Crystal, Space group, Method, Result
W₂Cr₃Ge, R3̄m, r2SCAN, mean Bader basin volume (W) 16.7 Å³; mean Bader basin volume (Cr) 10.5 Å³; mean Bader basin volume (Ge) 14.3 Å³
Hf₂ZrCu₄Ge₄, Immm, r2SCAN, mean Bader basin volume (Hf) 14.4 Å³; mean Bader basin volume (Zr) 15.0 Å³; mean Bader basin volume (Cu) 13.1 Å³; mean Bader basin volume (Ge) 18.6 Å³
CaAgAl₆, P4/mmm, r2SCAN, mean Bader basin volume (Ca) 14.9 Å³; mean Bader basin volume (Ag) 32.3 Å³; mean Bader basin volume (Al) 18.1 Å³
CrRh₆Zn₅, Cmmm, r2SCAN, mean Bader basin volume (Cr) 9.6 Å³; mean Bader basin volume (Rh) 16.3 Å³; mean Bader basin volume (Zn) 10.5 Å³
C₁₁H₄Cl₂F₃N₅O₃S₄, P1̄, r²SCAN+rVV10, mean Bader basin volume (F) 15.9 Å³
Ba₃Fe₂HfO₈, P3̄m1, r²SCAN+U, mean Bader basin volume (Ba) 23.8 Å³; mean Bader basin volume (Fe) 9.6 Å³; mean Bader basin volume (Hf) 9.8 Å³; mean Bader basin volume (O) 15.3 Å³
SrCaZn2, R3m, r2SCAN, mean Bader basin volume (Sr) 30.1 Å³; mean Bader basin volume (Ca) 30.5 Å³; mean Bader basin volume (Zn) 33.1 Å³
Ba₄Ag₂In, R3̄m, r2SCAN, mean Bader basin volume (Ba) 35.5 Å³; mean Bader basin volume (Ag) 48.4 Å³; mean Bader basin volume (In) 44.8 Å³
TiPt₂Cu, Pmmn, r2SCAN, mean Bader basin volume (Ti) 8.9 Å³; mean Bader basin volume (Pt) 18.6 Å³; mean Bader basin volume (Cu) 11.1 Å³
TiNbPd₂, P4/mmm, r2SCAN, mean Bader basin volume (Ti) 10.5 Å³; mean Bader basin volume (Nb) 15.2 Å³; mean Bader basin volume (Pd) 18.5 Å³
PdSn₄, Ccce, r2SCAN, mean Bader basin volume (Pd) 20.5 Å³; mean Bader basin volume (Sn) 25.1 Å³
Bi₄O₃(BO₃)₂, P2₁/c, r2SCAN, mean Bader basin volume (Bi) 18.7 Å³; mean Bader basin volume (B) 1.5 Å³; mean Bader basin volume (O) 14.1 Å³
NdAuAl, Pnma, r2SCAN, mean Bader basin volume (Nd) 20.5 Å³; mean Bader basin volume (Au) 33.1 Å³; mean Bader basin volume (Al) 13.0 Å³
Bi₃SbSe₃, P2₁/m, r²SCAN+rVV10, mean Bader basin volume (Bi) 26.1 Å³; mean Bader basin volume (Sb) 33.1 Å³; mean Bader basin volume (Se) 36.6 Å³
Ni₇Zn₆Ge₂, Fd3̄m, r2SCAN, mean Bader basin volume (Ni) 12.0 Å³; mean Bader basin volume (Zn) 11.3 Å³; mean Bader basin volume (Ge) 15.9 Å³
BiMg2RhO6, R3, r2SCAN, mean Bader basin volume (Bi) 14.1 Å³; mean Bader basin volume (Mg) 4.6 Å³; mean Bader basin volume (Rh) 11.8 Å³; mean Bader basin volume (O) 12.9 Å³
Pr2BiO2, I4/mmm, r2SCAN, mean Bader basin volume (Pr) 19.8 Å³; mean Bader basin volume (Bi) 47.7 Å³; mean Bader basin volume (O) 14.0 Å³
RbTl₂AuO₂, Pnnm, r²SCAN+rVV10, mean Bader basin volume (Rb) 24.8 Å³; mean Bader basin volume (Tl) 30.7 Å³; mean Bader basin volume (Au) 29.2 Å³; mean Bader basin volume (O) 13.4 Å³
Fe₂NbAl, P4/mmm, r2SCAN, mean Bader basin volume (Fe) 15.5 Å³; mean Bader basin volume (Nb) 14.2 Å³; mean Bader basin volume (Al) 9.2 Å³
K2Ba2USe6, C2/m, r²SCAN+rVV10, mean Bader basin volume (K) 22.9 Å³; mean Bader basin volume (Ba) 28.6 Å³; mean Bader basin volume (U) 18.9 Å³; mean Bader basin volume (Se) 42.4 Å³
Na5VO4F2, Amm2, r2SCAN, mean Bader basin volume (Na) 8.6 Å³; mean Bader basin volume (V) 7.6 Å³; mean Bader basin volume (O) 18.9 Å³; mean Bader basin volume (F) 18.1 Å³
ScAu₈Al₂, C2/m, r2SCAN, mean Bader basin volume (Sc) 10.2 Å³; mean Bader basin volume (Au) 20.5 Å³; mean Bader basin volume (Al) 6.8 Å³
Sc₈RuIr₂, C2/m, r2SCAN, mean Bader basin volume (Sc) 13.0 Å³; mean Bader basin volume (Ru) 41.4 Å³; mean Bader basin volume (Ir) 38.5 Å³
C₆H₁₉N₇O₄, P1̄, r²SCAN+rVV10, mean Bader basin volume (C) 6.3 Å³; mean Bader basin volume (H) 4.2 Å³; mean Bader basin volume (O) 16.9 Å³; mean Bader basin volume (N) 16.5 Å³